DFT results

formula	symmetry	method	result
TiIrGe (titanium iridium germanide)	Pnma	r2SCAN	charge-current spin polarization Pj (majority spin positive) 0.0 %; smallest principal plasma frequency 2.26 eV; intraband plasma frequency maximised over crystal directions 3.12 eV; resistivity–mean free path product 17.1 10⁻¹⁶ Ω m²; resistivity × electron MFP, best axis 12.8 10⁻¹⁶ Ω m²; ρλ figure of merit along the least favorable axis 22.6 10⁻¹⁶ Ω m²
Zr2SnN (zirconium tin nitride)	P6_3/mmc	r2SCAN+rVV10	charge-current spin polarization Pj (majority spin positive) 0.0 %; rms electron velocity at the Fermi level 6.74 10⁵ m/s; smallest principal plasma frequency 3.13 eV; resistivity–mean free path product 12.5 10⁻¹⁶ Ω m²; resistivity × electron MFP, best axis 9.5 10⁻¹⁶ Ω m²; ρλ figure of merit along the least favorable axis 33.1 10⁻¹⁶ Ω m²
Ni1 P1 S1	P2_13	r2SCAN	charge-current spin polarization Pj (majority spin positive) 17 %
B1 C3 Ta3 W1	Cmcm	r2SCAN+rVV10	charge-current spin polarization Pj (majority spin positive) 0.0 %; rms electron velocity at the Fermi level 7.84 10⁵ m/s; smallest principal plasma frequency 2.27 eV; resistivity–mean free path product 12.9 10⁻¹⁶ Ω m²; resistivity × electron MFP, best axis 9.1 10⁻¹⁶ Ω m²; ρλ figure of merit along the least favorable axis 56.8 10⁻¹⁶ Ω m²